| Formula | Space group | System | experiment | Theory | Result |
|---|---|---|---|---|---|
| LuNaO8W2 | I-4, #82 | - | - | DFT-PBEsol | volume per atom 12.2 A^3/atom |
| SbBO3 | P21/c | - | - | DFT-HSE06 | theoretical bandgap energy 4.88 eV |
| As2Cu4K | R-3m, #166 | - | - | r2SCAN+rVV10 | theoretical density 6.01 g/cc; energy above the lowest-energy combination of other phases -15 meV per atom; cohesive energy (E_coh) 3.59 eV atom⁻¹; total density of states (TDOS) at EF 0.28 per eV per atom |
| Ni2ZrSn | Fm-3m | - | - | DFT-PBE | bulk modulus B0 148 GPa |
| BaBi2F4O2 | I4/mmm, #139 | - | - | HSEsol | theoretical minimum vertical gap between the valence and conduction bands 4.39 eV; theoretical electronic band gap Eg with SOC included 3.40 eV; theoretical density 7.66 g/cc; energy above the lowest-energy combination of other phases 44 meV per atom |
| NaCu3S2 | C2/m | - | - | r2SCAN+rVV10 | theoretical density 4.82 g/cc; energy above the lowest-energy combination of other phases 35 meV per atom; cohesive energy (E_coh) 3.78 eV atom⁻¹ |
| C2GdNi | Amm2, #38 | - | - | DFT (LDA) | total magnetic moment per atom 0.00 μB/atom |
| LaYOs4B4 | F222 | - | - | DFT-r2SCAN | volume per atom 15.0 A^3/atom |
| AgAsMg | F-43m, #216 | - | - | DFT-r2SCAN | enthalpy of formation -0.26 eV atom⁻¹ |
| FeO | P4/nmm, #129 | - | - | DFT-r2SCAN | total magnetic moment per atom 0.00 μB/atom |
| Co2O5Rb3 | Cm, #8 | - | - | r2SCAN+U | enthalpy of formation -1.37 eV atom⁻¹ |
| Bi2Ru | Pnnm, #58 | - | - | DFT-HSE06 | theoretical minimum vertical gap between the valence and conduction bands 0.56 eV |
| F2Hg | Pnma, #62 | start: r²SCAN | - | G₀W₀@r2SCAN | minimum over k of Ec(k) − Ev(k) in r2SCAN-based G0W0 3.20 eV; minimum direct gap minus fundamental gap from G0W0 on top of r2SCAN 0.00 eV |
| NiTeS | C2/m | - | - | DFT-r2SCAN | enthalpy of formation -0.27 eV atom⁻¹ |
| ferroelectric H2KO4P | - | - | H2KO4P (I-42d): band gap = 6.95 eV (298 K) | DFT-HSE06 | theoretical bandgap energy 7.56 eV |
| CsCaBr2Cl | Cmcm | - | - | DFT-PBE | total magnetic moment per atom 0.00 μB/atom |
| O3Zr8 | I4/mmm, #139 | - | - | DFT-r2SCAN | total magnetic moment per atom 0.00 μB/atom |
| Br4Cl2Mg3 | C2/m, #12 | - | - | G0W0 with the Bethe-Salpeter equation (from r2SCAN) | theoretical optical band gap (G0W0-BSE) 7.05 eV; lowest G₀W₀-BSE excitation energy at Q = 0 7.05 eV; theoretical exciton binding energy Eb accounted for in the optical band gap 0.48 eV |
| B4S5Sn2Ti9 | P3m1, #156 | treated as non-magnetic | - | DFT-PBE | enthalpy of formation -1.11 eV atom⁻¹ |
| InSe2Ta | P-6m2, #187 | - | - | DFT-r2SCAN | volume per atom 22.8 A^3/atom |
| Cl6Cs2LiMo | R-3, #148 | u: 5.0, double counting: following, kelvin: 600 | - | PBEsol+DMFT at 600 K with U = 5 eV, paramagnetic | PM-state E_gap (DMFT) 0.4 eV; max. long-lived local moment mz (DMFT, PM phase) 2.7 μ_B; largest single-axis instantaneous local moment from dynamical mean-field theory 2.93 μ_B |
| CrH6V2 | Immm, #71 | - | - | DFT-r2SCAN | enthalpy of formation -0.21 eV atom⁻¹ |
| CoGaMn2 | R-3m, #166 | transition: Néel | - | PBE disordered spins, mean field | molecular-field Néel point from a spin-disorder calculation 690 K |
| Cs2H6MgNi | I4/mmm, #139 | - | - | r2SCAN+rVV10 | largest atomic magnetic moment 1.23 μ_B; magnetisation μ0M 0.00 T; magnetic energy difference ΔE = E_other − EFM (lowest-energy other order) -128 meV per magnetic atom |
| BaFeGaO4 | P321 | - | - | r2SCAN+U | enthalpy of formation -2.32 eV atom⁻¹ |
| AsCsMn2Te | I4mm, #107 | - | - | r2SCAN+rVV10 | enthalpy of formation -0.80 eV atom⁻¹ |
| PdSeO3 | P21/m | - | - | DFT-PBE | theoretical minimum vertical gap between the valence and conduction bands 1.38 eV |
| B1 AsGd | - | - | - | DFT-PBE | theoretical bandgap energy 0.00 eV |
| GaGeK | P6_3/mmc, #194 | - | - | r2SCAN+rVV10 | theoretical bandgap energy 0.39 eV |
| RaZrS3 | Cmc21 | - | - | r2SCAN+rVV10 | theoretical density 5.25 g/cc; energy above the lowest-energy combination of other phases 52 meV per atom; cohesive energy (E_coh) 5.46 eV atom⁻¹ |
| InLiMg2Te4 | I-42m, #121 | - | - | r2SCAN+rVV10 | enthalpy of formation -0.88 eV atom⁻¹ |
| LiMgO4Sb | C2/m, #12 | - | - | DFT-r2SCAN | theoretical bandgap energy 3.11 eV |